Simulation summary

RPBE on r2SCAN geometries run on NV2 (space group P-31m), point defect Sn_N, lowest-energy inequivalent site (remark: not checked against measurements) finished: heat of solution of tin (references: bulk Sn, N2) = 8.40 eV
RPBE on r2SCAN geometries run on NTa (space group P-62m), point defect Ga_N (remark: not checked against measurements; may not be converged with the cell's size) finished: heat of solution of gallium (references: bulk Ga, N2) = 7.09 eV
DFT-r2SCAN run on Mo3Si (space group Pm-3n), In on Si's site (remark: not checked against measurements) finished: solution energy of In relative to bulk In and bulk Si = 2.11 eV
r2SCAN+rVV10 on r2SCAN geometries run on added Ir atom in a-Si4O5N2, net charge +2, Fermi energy at midgap, cell average over ground-state sites (remark: not checked against measurements; a learned potential made the glass) finished: incorporation energy with respect to bulk Ir = 5.95 eV, E_sol vs. isolated Ir atom = -1.62 eV
HSE06 on r2SCAN geometries run on interstitial La in a-SiCN:H with 21 at.% H, net charge +3, Fermi energy at midgap, cell average over ground-state sites (remark: not checked against measurements; the glass is a bond-switching model; the guest binds to a flaw of the glass in some cells; the glass settled further in some cells) finished: E_sol vs. isolated La atom = -4.71 eV
r2SCAN+rVV10 on r2SCAN geometries run on added Rh atom in a-MgAl2O4, net charge +1, Fermi energy at midgap, cell average over ground-state sites (remark: not checked against measurements; a learned potential made the glass) finished: incorporation energy with respect to bulk Rh = 2.92 eV, E_sol vs. isolated Rh atom = -2.86 eV
DFT-r2SCAN run on MoC (space group P-6m2), interstitial Ag (remark: not checked against measurements; it pushes an atom of C off its site) finished: heat of solution of Ag from bulk silver = 11.61 eV
PBEsol on r2SCAN geometries run on an extra Rh atom in amorphous La2O3, charge -1, Fermi level at mid-gap, mean over cells' lowest sites (remark: not checked against measurements; a learned potential made the glass; the glass settled further in some cells) finished: incorporation energy with respect to bulk Rh = 1.90 eV, E_sol vs. isolated Rh atom = -4.77 eV
DFT-r2SCAN run on TiSi2 (space group Cmcm), K on Ti's site, rich limits set by the pure elements or spontaneous vacancies, ignoring other compounds (remark: not checked against measurements) finished: dissolution energy of K from bulk K (Ti-rich) = 6.08 eV, dissolution energy of K from bulk K (Si-rich) = 4.67 eV
PBEsol on rescaled r2SCAN geometries run on MoN (space group Pnma), point defect O_i, energetically most favorable site, O dislodges N and takes its place, 6 Mo and 4 N around O, host N moved off regular sites, for H2O decomposing to dissolved O and free H2 (remark: not checked against measurements; the defect's cell may have distorted, which slightly raises its energy; the lowest interstitial has a host atom off its site, which may take a high barrier to reach; in the undisturbed crystal it would dissolve less, bind to vacancies much more strongly and perhaps move faster) finished: energy of solution ΔE_sol (ZPE not included) = 3.88 eV, solution energy with zero-point vibrational energy (ZPVE) evaluated at the r2SCAN level = 3.65 eV
PBEsol on r2SCAN geometries run on RhSi (space group Pnma), point defect Pt_Rh, Δμi ≤ 0 and vacancy E_f ≥ 0 as the only bounds on the rich limits, no limits from other compounds (remark: not checked against measurements) finished: dissolution energy of Pt from bulk Pt (Rh-rich) = 0.21 eV, dissolution energy of Pt from bulk Pt (Si-rich) = -1.56 eV
PBE0-D3(BJ) on r2SCAN+rVV10 geometries run on amorphous MgSiO3, one Ne atom, at one cell's lowest site, centred 2.51 Å from the nearest atom of the undisturbed glass, closest contact Ne to O 2.68 Å (remark: not checked against measurements; a learned potential made the glass) finished: gas insertion energy E_ins (w.r.t. the free gas, negative for binding) = 0.08 eV